Calculated properties

single molybdenum adatom on Cu(100) whose surface layer is a quarter Au by PBEsol (remark: not checked against measurements; the adatom is metastable, as it's lower once it enters or rearranges the surface; the added element's arrangement is assumed) -> activation energy for adatom hopping along the easiest direction 0.542 eV
amorphous InGaZnO4 of low density (5.53 g/cm³), O atom (bonded to 1 Ga and 2 Zn; 3.66 Å from the defect) at an O vacancy (charge +2; the missing O was bonded to 1 In and 2 Ga; nearest metals In at 2.1 Å, Ga at 2.6 Å, Ga at 2.6 Å, In at 3.3 Å and Zn at 3.4 Å) by r2SCAN (remark: such values missed their lab check; a learned potential made the glass) -> ¹⁷O NMR quadrupolar coupling parameter C_Q 4.17 MHz, quadrupolar asymmetry parameter ηQ 0.66
RuBr2⁻ formation through loss of neutral CO in DEA to gaseous RuBr2(CO) by PBE0-D3(BJ)//ωB97X-D3(BJ) (remark: not checked against measurements) -> thermodynamic threshold (T = 0 K) -1.06 eV
indium gallium oxide (amorphous, 1 In per 1 Ga), O atom (neighbours In at 2.08 Å (which has 5 O), In at 2.09 Å (5 O), In at 2.14 Å (6 O); 2.43 Å from the defect) at an O vacancy holding one H (charge +1; as H on metal; the missing O was bonded to 3 In and 1 Ga; nearest metals Ga at 1.9 Å, In at 2.2 Å, In at 2.5 Å, In at 2.8 Å and In at 3.2 Å) by HSE06 on r2SCAN geometries (remark: such values missed their lab check; a learned potential made the glass) -> ¹⁷O NMR quadrupolar coupling parameter C_Q 5.22 MHz, quadrupolar asymmetry parameter ηQ 0.54
adsorbed C2H2 on Sc–Si-terminated ScSi(010) (lattice constants ordered c < a < b) by detailed balance with unit sticking on RPBE//rev-vdW-DF2 (remark: the same calculation in rev-vdW-DF2 missed its lab check on binding energies; the program warned about an electronic state) -> log10 of the desorption rate constant in s⁻¹ at 200 °C 2.6, log10 of the desorption rate constant in s⁻¹ at 300 °C 5.1, log10 of the desorption rate constant in s⁻¹ at 400 °C 6.9
MoBr4(a) + Si(a) → MoBr3(a) + SiBr(a) on tetragonal MoSi2(112) (Si-terminated) by harmonic transition-state theory on optB88-vdW//rev-vdW-DF2 (remark: the same calculation in rev-vdW-DF2 missed its lab check on barriers; a lower path, on which other bonds change too, may exist) -> 200 °C forward rate constant per site at unit coverages, log10(k/s⁻¹) 3.0, 300 °C forward rate constant per site at unit coverages, log10(k/s⁻¹) 4.7, 400 °C forward rate constant per site at unit coverages, log10(k/s⁻¹) 5.8
Y on Ru's site in amorphous Ru50Ta50, mean over sites by PBEsol on r2SCAN geometries (remark: not checked against measurements; a learned potential made the glass; only 2 sites gave a value) -> substitution energy with bulk Y and bulk Ru as reference states 2.00 eV
pyridine adsorbed on bare α-Al2O3(0001), molecular adsorbate, areal density 0.73 nm⁻² by r2SCAN+rVV10 -> net Bader charge of the adsorbate 0.03 e, adsorption-induced change in vacuum level, ΔE_vac -1.20 eV
amorphous HfO2 film surface with an areal OH density of 6.7/nm², full inhibitor layer of pivalic acid (bound by tBuCOOH + OH* → C5H9O2* + H2O), 1.19 nm² slab cell, inhibitor loading 3.3 molecules/nm² by rev-vdW-DF2//r2SCAN+rVV10 (remark: r2SCAN+rVV10 missed its lab check on layers' densities and losses; one patch of a glass that a learned potential made) -> reaction energy per molecule, averaged over the layer -0.65 eV, ΔE_rxn for re-adsorbing the most weakly bound molecule -0.56 eV
cubic tantalum (Im-3m, No. 229), vacancy-mediated Mo diffusion, on the Ta sublattice, in a pair with one Ta vacancy by r2SCAN (remark: this method missed its lab check on differences between solutes) -> activation energy for diffusion including vacancy formation, thermal equilibrium vacancies 4.40 eV, diffusion activation energy at constant vacancy concentration 1.23 eV
formation of IrH2(SiH3)(CO)3 from IrH(CO)3 and SiH4 by gas-phase oxidative addition by ωB97X-D3(BJ) -> Hirshfeld stockholder charge of the first reactant's iridium atom -0.10 e, separation between the Si and H atoms of the second reactant's reacting bond 1.48 Å, Mayer's bond order for the reacting silicon-hydrogen bond in the second-listed reactant 0.96, Hirshfeld (stockholder) charge of silicon in the second reactant 0.29 e
reactant complex (RC) of the silylation Al(CH3)2Cl(g) + SiH2Cl2(g) → Al(SiHCl2)(CH3)Cl(g) + CH4(g), total electron spin 0 by PW6B95-D3(BJ)//ωB97X-D3(BJ) (remark: not checked against measurements) -> enthalpy relative to the separated reactants at 298 K -33.8 kJ/mol